Calculated properties

Compound & Case & Method & Remark & Equilibrium charge state with EF = E_VBM of In0.5Ga0.5As [e] & Stable charge state for the Fermi level at the In0.5Ga0.5As conduction band minimum [e] \\
\hline
substitutional As on the Ga site near the interface of Al2O3 on cation-terminated In0.5Ga0.5As(001) & 3.1 Å from interface 1 toward the In0.5Ga0.5As bulk, top cation-terminated (001) In0.5Ga0.5As/Al2O3 boundary, bonds to 4 As & HSE06 & one site in one model; shallow levels aren't counted; the defect moves or rebonds away from this site & 2 & 0.00 \\